rev-vdW-DF2//r2SCAN+rVV10 run on amorphous SiO2 with 4.1 OH per nm², reaction [C8H18O3P]* + Mo(CO)6 → [C8H18O3P]Mo(CO)5* + CO at a full inhibitor layer of octylphosphonic acid (bound by OctPO3H2 + OH* → PC8H18O3* + H2O; 4.1 per nm²), 1.45 nm² cell (remark: not checked against measurements; a higher saddle may lie on the way; one patch of a glass that a learned potential made; the slab has a lower form) finished: energy of the transition state with respect to the separated reactants = 3.02 eV, activation barrier from the adsorbed state = 3.44 eV
HSE06-D3(BJ)//r2SCAN+rVV10 run on amorphous WO3 with 4.1 OH per nm² (a model of tungsten's native oxide), reaction C5H13O3Si* + H2 → C5H14O3Si + H* at a full inhibitor layer of trimethoxy(propyl)silane (bound by Si(nPr)(OMe)3 + H* → SiC5H13O2* + CH4O; 2.0 per nm²), 1.46 nm² cell (remark: r2SCAN+rVV10 missed its lab check on layers' densities and losses; one patch of a glass that a learned potential made; the reference surface relaxed to a lower form) finished: energy of the transition state with respect to the separated reactants = 2.00 eV, reaction energy from the separated reactants to the adsorbed products = 1.27 eV, reaction energy including product desorption, relative to the separated reactants = 2.20 eV, product desorption energy = 0.93 eV
optB88-vdW//r2SCAN+rVV10 run on clean Ru(0001), reaction Ru(acac)2(CO)2 → Ru(acac)2(CO)* + CO* (Ru(acac)2(CO)2 = bis(acetylacetonato)dicarbonylruthenium) at a full inhibitor layer of butanethiol (bound by BuSH → C4H9S* + ½ H2; 5.7 per nm²), 1.57 nm² cell (remark: not checked against measurements; a surface atom is drawn up, over an unknown barrier; from a constrained structure, not a true saddle) finished: energy of the transition state with respect to the separated reactants = 4.83 eV, activation barrier from the adsorbed state = 5.64 eV, ΔETS, inhibited minus uninhibited surface, each at its best site = 7.70 eV
r2SCAN+rVV10 run on pristine TiN(100), reaction Ru(cymene)(chd) → Ru(cymene)* + chd* (Ru(cymene)(chd) = (1,3-cyclohexadiene)(p-cymene)ruthenium) at a full inhibitor layer of acetic acid (bound by AcOH → C2H3O2* + ½ H2; 5.6 per nm²), 1.78 nm² cell (remark: not checked against measurements; a surface atom is drawn up, over an unknown barrier; from a constrained structure, not a true saddle; its electronic state is in doubt; the inhibitors move aside, over an unknown barrier) finished: energy of the transition state with respect to the separated reactants = 5.77 eV, activation barrier from the adsorbed state = 6.45 eV
r2SCAN+rVV10 run on hydroxylated monoclinic ZrO2(-111), with 4.5 bridging OH per nm², carrying the product of O-H* + Ru(PhEt)(Et-chd) → O-Ru(PhEt)(Et-chd·H)*, reaction Ru(PhEt)(Et-chd·H)* + H2 → RuH(PhEt)(Et-chd·H)* + H* (with that H on an atom that held the fragment), 1.33 nm² cell (remark: not checked against measurements; a higher saddle may lie on the way; a lower path may exist; an unconfirmed saddle; the reference surface relaxed to a lower form; the surface rearranged as it relaxed) finished: energy of the transition state with respect to the separated reactants = 0.88 eV
r2SCAN+rVV10 run on W(110)-(2×1)-O (0.5 ML, threefold hollow sites), reaction Hf(NMe2)4 → Hf(NMe2)3* + NMe2* (Hf(NMe2)4 = tetrakis(dimethylamido)hafnium) at a full inhibitor layer of aniline (bound by aniline → C6H6N* + ½ H2; 3.5 per nm²), less one molecule per cell,, 1.70 nm² cell (remark: not checked against measurements; from a constrained structure, not a true saddle) finished: energy of the transition state with respect to the separated reactants = -0.10 eV, activation barrier from the adsorbed state = 1.03 eV
optB88-vdW//r2SCAN+rVV10 run on OH-terminated amorphous TiO2 (4.1 OH per nm²) carrying O-Ru(C5H5)* formed via O-H* + RuCp2 → O-Ru(C5H5)* + CpH, reaction Ru(C5H5)* + H2 → RuH* + CpH, 1.46 nm² cell (remark: not checked against measurements; a higher saddle may lie on the way; one patch of a glass that a learned potential made; the reference surface relaxed to a lower form) finished: energy of the transition state with respect to the separated reactants = 0.95 eV
optB88-vdW//r2SCAN+rVV10 run on clean Mo(110), reaction Hf(MeCp)2Me2 → Hf(MeCp)2Me* + Me* (Hf(MeCp)2Me2 = dimethylbis(methylcyclopentadienyl)hafnium), 1.12 nm² cell (remark: r2SCAN+rVV10 missed its lab check on barriers; from a constrained structure, not a true saddle) finished: energy of the transition state with respect to the separated reactants = -1.21 eV